Simulation summary

With GLLB-SC, we obtain for tetragonal ZnSe (zinc monoselenide) (P4<sub>2</sub>/mnm) (+1.5% isotropic strain within the (100) plane) a hole effective mass (harmonic mean over directions) of 0.379 mₑ. Experiment gives unstrained ZnSe (F-43m) a hole mass of 0.6 m_e (density-of-states).

With HLE17, we obtain for tetragonal AlTa (P4/mmm) (constrained to the TaRu lattice) an electronic DOS in a window of about ±0.2 eV centered on the Fermi energy of 0.755 states/eV per atom and an average electron speed at the Fermi level of 4.833 10⁵ m/s.